formula	case	functional	remark	result
a free-standing (111) film of 6 cation layers cut from polar orthorhombic (Pca21) HfO2	polar axis c, with 1 × (OH⁻ added on the positive face and H⁺ added on the negative face), doped with 1 Si for Hf per 45 Å² cell, dopants in the outermost cation layer at the polarization's positive face	LDA on r²SCAN+rVV10 geometries	not checked against measurements	E_sol (α-cristobalite in, m-HfO₂ out) 0.578 eV per Si
free-standing (101) slab of tetragonal (P42/nmc) ZrO₂ with 6 cation layers	indexed on a 3.6 × 3.6 × 5.2 Å cell, with 2 H2O taken up on each face, doped with 1 Si for Zr per 45 Å² cell, dopants in the second cation layer	PBEsol on r²SCAN+rVV10 geometries	not checked against measurements	E_sol (α-cristobalite in, m-ZrO₂ out) 0.333 eV per Si